HISS gives C on Si's site next to C on Si's site in beta-Si3N4 (P63/m) (net spin 1 μB at charge -1 and 0 μB at charge -2, in a metastable form at charge -2) (remark: one charge is never the lowest (negative U); such values missed their lab check) a free-to-bound emission linewidth at 0 K (hole capture in charge state -2) of 0.76 eV.

HSE gives a complex of a N-on-O substitution and a Zn-on-Sn substitution (N_O–Zn_Sn) in rutile tin dioxide (charge 0, spin 1/2, about C1 symmetry, nucleus: N with 1 O at 1.34 Å and 2 Sn at 2.16 to 2.17 Å, part of the defect and with the most spin) (remark: the sign means little, as η is near 1) a ¹⁴N nuclear quadrupole coupling constant of 4.01 MHz and a η of 1.